First-principles data

amorphous Si4O5N2, one CH4 molecule, at one cell's lowest site, centred 3.24 Å from the nearest atom of the undisturbed glass, closest contact H to O 2.46 Å by rev-vdW-DF2 on r²SCAN+rVV10 geometries (remark: not checked against measurements; a learned potential made the glass) → solution energy (from the free gas, negative if bound) -0.26 eV
FSG dielectric (SiOF) with [F] = 7 at.% (Si₃₆F₈O₆₈), one N2 molecule, at the minimum-energy site of one simulation cell, centre 3.06 Å from the closest atom of the guest-free glass, closest contact N···F = 3.04 Å by r²SCAN on r²SCAN+rVV10 geometries (remark: not checked against measurements; the glass is a bond-switching model) → solution energy (from the free gas, negative if bound) -0.08 eV
amorphous silicon oxycarbide with 9% C and no H (modelled as Si42C10O64), one HCl molecule, at one cell's lowest site, centred 2.96 Å from the nearest atom of the undisturbed glass, closest contact H to O 1.70 Å by r²SCAN+rVV10 (remark: not checked against measurements; the glass is a bond-switching model; for the intact gas, which may also react with the glass) → solution energy (from the free gas, negative if bound) -0.55 eV, zero-point correction to the solution energy 0.05 eV
amorphous SiO2 of ordinary density, built by bond switching, one CH4 molecule, at one cell's lowest site, centred 3.2 Å from the nearest atom of the undisturbed glass, closest contact H to O 2.65 Å by rev-vdW-DF2 on r²SCAN+rVV10 geometries (remark: not checked against measurements; the glass is a bond-switching model) → solution energy (from the free gas, negative if bound) -0.33 eV
tungsten monocarbide (WC) [P6̄m2], Ag at the C position (Ag_C) by RPBE on r²SCAN geometries (remark: not checked against measurements) → solution energy (against bulk Ag and diamond) 9.99 eV
amorphous sp²-bonded BN, one HF molecule, at one cell's lowest site, centred 2.79 Å from the nearest atom of the undisturbed glass, closest contact H to N 1.75 Å by rev-vdW-DF2 on r²SCAN+rVV10 geometries (remark: not checked against measurements; the glass is a bond-switching model; for the intact gas, which may also react with the glass) → solution energy (from the free gas, negative if bound) -0.60 eV
an extra Li atom in borosilicate glass with four B to 15 Si, charge 0, mean over cells' lowest sites by DFT-r2SCAN (remark: not checked against measurements; the glass is a bond-switching model; charge or spin leaves the guest in some cells) → solution energy (against bulk Li) 0.51 eV, solution energy (against a free Li atom) -1.07 eV
interstitial Cu in amorphous La₂Hf₂O₇, total charge +1, EF halfway between the band edges, sample mean over cells with the metal at each cell's lowest-energy site by DFT-r2SCAN (remark: not checked against measurements; a learned potential made the glass) → solution energy (against bulk Cu) 0.90 eV, solution energy (against a free Cu atom) -3.00 eV